DFT results

gaseous Rh(acac)(C4H6)⁻, doublet, anion of: (acetylacetonato)(butadiene)rhodium by ωB97X-D3(BJ) -> O-Rh-O angle 86 degrees